Simulation summary

MnBr2 (P-31m)
functional: r2SCAN+rVV10
bipolar splitting: 0.34 eV